Computed values

compound, case, theory, remark, decadic logarithm of the ZPVE-corrected rate constant of the reverse reaction in s⁻¹ at 125 °C, decadic logarithm of the ZPVE-corrected rate constant of the reverse reaction in s⁻¹ at 400 °C
SiO2/Si0.5Ge0.5(001) interface with the Si0.5Ge0.5 strained to Si, "Si dangling bond (backed by two Si and one Ge, a model of the Pb1 centre) near the interface, 1.0 Å into the Si0.5Ge0.5 from interface 1, total charge -1, reaction: Si-H + H in a bond of the channel → bare Si + H2", r2SCAN + transition-state theory with a kT/h prefactor, one path at one site in one model; the bonds that change differ from those named; the products have a lower arrangement; the same calculation in HSE06 missed its lab check, 1.1, 6.1